Calculated properties

With SCAN, we obtain for GeNi$_{3}$Pd$_{3}$Si$_{2}$ in P$\bar{6}$ (under biaxial strain of +1% in the (0001) plane) a computed band gap E$_{g}$ of 0.00 eV. With r²SCAN+D3(BJ), we obtain for SbGaSe2Te in C2/m (+3% biaxial strain in the (100) plane) a computed band gap E$_{g}$ of 0.00 eV.